Calculated properties

## Y₂IrAl₃ (space group P6₃/mmc, #194)
MS-B86bl results
density of electronic states g(E) within roughly 0.4 eV on either side of the Fermi level: 0.519 states/eV per atom

## Sr4SbBr5 (space group C2/m)
PBEsol+D3(BJ) results
calculated max. energy gap near E_F: 1.790 eV
calculated highest occupied to lowest unoccupied eigenvalue gap: 1.790 eV

## TiAu2Al (space group Fm-3m)
r²SCAN results
volume per atom: 16.5 Å^3/atom

## CaYAgCu (space group F-43m), neutral Ca-on-Y antisite, 32-atom cell
mBEEF results
density of electronic states g(E) within roughly 0.4 eV on either side of the Fermi level: 0.677 states/eV per atom

## YSc₂Al(110) surface (space group P4mm, #99), 7.0 Å thick layer
BEEF-vdW results
density of electronic states g(E) within roughly 0.2 eV on either side of the Fermi level: 1.590 states/eV per atom

## Hf₄NbN₅ (space group I4/m, #87)
SevenNet-l3i5 (machine-learned potential) results
VRH shear modulus G: 105.5 GPa
VRH Young's modulus: 281.2 GPa
stiffness matrix element C11: 466.6 GPa
stiffness matrix element C12: 197.5 GPa
stiffness matrix element C13: 170.5 GPa
stiffness matrix element C33: 511.0 GPa

## Hf₃S₂SeTe₃ (space group Cm, #8), Ta on the Hf site (Ta_Hf) (next to 2 S, 1 Se and 3 Te), 1 in every 9 substituted
HSE06+D3(BJ) results
remark: doubtful: it includes the strain energy of another functional's geometry
energy of substitution: 2.35 eV

## Sn2Pt3S2Se8 (space group P3m1), neutral Se interstitial, 45-atom cell, from the pure elements
PET-OMAD-S (machine-learned potential) results
remark: doubtful: it includes the strain energy of another functional's geometry
ΔE_f: 1.14 eV

## YRhNiB₂C (space group I4̄m2, #119)
GGA-PBEsol results
volume per atom: 11.3 Å^3/atom

## KNa₂YCl₆ (space group R3, #146), Se on the Cl site (Se_Cl) (site 1 of 2), 1 in every 18 substituted
HSE results
energy of substitution: 2.97 eV

## Ti₄CoPd (space group P4/mmm, #123), neutral Ti vacancy defect (v_Ti) (14-fold site), 24-atom cell, μ_i = μ_i(pure element)
r²SCAN results
ΔE_f: 2.46 eV

## La₄Si₃ (space group I4̄3d, #220)
PET-MAD-S 1.6 (machine-learned potential) results
VRH shear modulus G: 29.05 GPa
VRH Young's modulus: 75.08 GPa
stiffness matrix element C11: 105.0 GPa
stiffness matrix element C12: 37.94 GPa
stiffness matrix element C44: 26.39 GPa
Poisson's ratio (Voigt–Reuss–Hill average): 0.292

## La3Au3AsP2H3 (space group R3)
GGA-PBEsol results
remark: doubtful: the gap is so narrow that the bands may be inverted
average electron effective mass: 0.62 m_0

## Ag₂Zn₂TeO₆(010) surface (space group C2/m, #12), 4.6 Å thick layer
N12-SX results
calculated smallest direct gap: 2.884 eV

## BaIrGe (space group P4/nmm, #129), Si on the Ge site (Si_Ge), 1 in every 16 substituted
r²SCAN results
density of electronic states g(E) within roughly 0.4 eV on either side of the Fermi level: 0.537 states/eV per atom

## RuSn₂ (space group I4/mcm, #140)
MS-B86bl results
density of electronic states g(E) within roughly 0.2 eV on either side of the Fermi level: 0.656 states/eV per atom

## MgTiNi₂Sb₂ (space group I4̄2d, #122)
PET-OMat-S (machine-learned potential) results
stiffness matrix element C44: 60.09 GPa
Poisson's ratio (Voigt–Reuss–Hill average): 0.262

## TiHf₂NbO₈ (space group Pmm2, #25), Ta on the Hf site (Ta_Hf) (site 2 of 2), 1 in every 4 substituted
SCAN+rVV10 results
density of electronic states g(E) within roughly 0.4 eV on either side of the Fermi level: 0.134 states/eV per atom

## ordered Sn₀.₅Si₀.₃₇₅Ge₀.₁₂₅ (space group P3m1, #156)
GFN1-xTB (tight binding) results
bulk elastic modulus: 69 GPa

## W₄Ag (space group I4/m, #87), Mg on the Ag site (Mg_Ag), 1 in every 5 substituted
rMS-RPBEl results
remark: doubtful: it includes the strain energy of another functional's geometry
energy of substitution: -0.79 eV

## AuSn (space group Pnma, #62)
LDA results
remark: doubtful: it includes the strain energy of another functional's geometry
ΔE_f: -0.20 eV/atom
experimental value: AuSn (hexagonal, P63/mmc): formation enthalpy -30.5 kJ/mol, or -0.158 eV/atom (298 K)

## ScRhCoIn (space group F-43m), (110) surface, 8.8 Å film
r²SCAN results
γ_surf: 1.71 J/m²

## Hf2Zr2Nb3N7 (space group C2/m), (001) surface, 14.0 Å film
optB88-vdW results
density of electronic states g(E) within roughly 0.2 eV on either side of the Fermi level: 0.343 states/eV per atom

## CaAu2AgAl2 (space group P-3m1), (11-20) surface, 8.9 Å film
r2SCAN+SOC results
remark: doubtful: it includes the strain energy of another functional's geometry
γ_surf: 1.08 J/m²

## MnAgIn₂S₄ (space group I4̄2m, #121)
GGA-PBEsol results
ΔE_f: -0.40 eV/atom

## MnAuAg (space group I4mm), (110) surface, 11.7 Å film
r²SCAN results
remark: doubtful: it includes the strain energy of another functional's geometry
γ_surf: 1.03 J/m²

## NbV3O8 (space group Pm)
GGA-PBEsol results
ΔE_f: -2.43 eV/atom

## YSc₄InN₆ (space group P3m1, #156), neutral N vacancy defect (v_N) (site 3 of 6), 36-atom host supercell
GGA-PBEsol results
calculated max. energy gap near E_F: 0.758 eV
calculated highest occupied to lowest unoccupied eigenvalue gap: 0.000 eV

## gold(I) chloride (AuCl) (space group I4₁/amd, #141), I on the Cl site (I_Cl), x_I = 25%
evGW0@r2SCAN results
calculated max. energy gap near E_F: 4.000 eV
calculated highest occupied to lowest unoccupied eigenvalue gap: 4.000 eV

## WMo3S2Se6 (space group Pm), Ta substituting for Mo (site 2 of 3), 1 in 6
r2SCAN+rVV10 results
remark: doubtful: the moment doesn't fit the electron count, so bands are partly filled on this k-mesh
net spin magnetic moment per cell: 0.656 Bohr magnetons
maximum site-projected spin moment: 0.127 Bohr magnetons

## φ-AgIn2 (space group I4/mcm), Co substituting for In, 1 in 16
r2SCAN+rVV10 results
energy of substitution: 1.72 eV

## ZrTi₂TaGe₂ (space group P4mm, #99), Hf on the Ti site (Hf_Ti), 1 in every 8 substituted
r²SCAN results
a-axis lattice constant: 3.739 Å
lattice parameter c: 7.417 Å
average distance from the dopant site to its 8 nearest neighbors: 2.715 Å
ΔV/V (per-atom volumes): 1.306 %